First-principles data

[r2SCAN with HSE06 band edges] monoclinic ordered Ga0.125Al0.875N (Cm), N-on-Ga antisite (N_Ga): unpaired-electron count n_unp at a net charge of +2 = 0.00, unpaired-electron count n_unp at a net charge of +1 = 1, unpaired-electron count n_unp at a net charge of 0 = 0.00, unpaired-electron count n_unp at a net charge of -1 = 1, unpaired-electron count n_unp at a net charge of -2 = 0.00, unpaired-electron count n_unp at a net charge of -3 = 1
[r2SCAN meta-GGA] CuIr2O6 (P42/mnm), neutral Cu vacancy, Cu-rich: ΔEf without atomic relaxation = 3.39 eV, total moment difference (final − initial) = 1.4 Bohr magnetons
[r2SCAN with HSE06 band edges] BeO (P42/mnm), Cu on Be's site, in the growth that favours it most (remark: further charges may be stable): formation energy E_f of the defect with charge +1 for a Fermi level at the top of the valence band = 0.45 eV, formation energy E_f of the defect with charge 0 for a Fermi level at the top of the valence band = 2.06 eV, formation energy E_f of the defect with charge -1 for a Fermi level at the top of the valence band = 6.20 eV, formation energy E_f of the defect with charge -3 for a Fermi level at the top of the valence band = 23.04 eV
[HSE06 hybrid DFT] orthorhombic GeO4Ti (Cmmm), (110) face, outermost layer O, subsurface Ti, from the bulk band edges: E_vac − E_VBM = 8.8 eV
[HSE06 hybrid DFT] orthorhombic ordered Sr0.5Ca0.5CO3 (Pmc21), substitutional La on the Ca site (La_Ca) (remark: further charges may be stable): transition level (+/−) above Ev = 5.19 eV, transition level (+/−) below Ec = 1.60 eV
[r2SCAN meta-GGA] pyrite-type CuS2, (100) face, outermost layer S, subsurface Cu: γ_surf = 0.3 J/m^2
[HSE06 hybrid DFT] orthorhombic Al2Ca5Sb6 (Pbam), substitutional Se on the Sb site (Se_Sb), Wyck. 4h, x/a = 0.16, y/b = 0.09, z/c = 0.5 (remark: further charges may be stable): donor level (+/0) above Ev = 0.56 eV, donor level (+/0) below Ec = 0.07 eV
[r2SCAN meta-GGA] D019 Mg0.25Cd0.75, neutral Mg vacancy defect (Vac_Mg), Mg-rich: formation energy E_f = 0.3 eV
[r2SCAN+rVV10 with HSE06 band edges] hexagonal AgAsBa (P63/mmc), substitutional La on the Ba site (La_Ba): donor level (+/0) above Ev = 0.69 eV, donor level (+/0) below Ec = 0.00 eV
[r2SCAN meta-GGA] K2AlF5 (P4/mmm), (101) surface, ending in half a plane of KF over 2 F: energy of occupied surface states above the valence band maximum = 0.36 eV, scalar surface stress ½ Tr f (positive if tensile) = 0.3 N/m
[HSE06 hybrid DFT] zinc-blende GaAs (F-43m), Cu on Ga's site next to Si on Ga's site (remark: at or just beyond a band edge in HSE06): donor level (+/0) above Ev = -0.04 eV, donor level (+/0) below Ec = 1.39 eV
[r2SCAN meta-GGA] cubic Al2NNb3 (P4132), paired Al-on-Nb and Nb-on-Al antisites, charge: 0: total energy change on exchanging the positions of two nearby atoms = 2.39 eV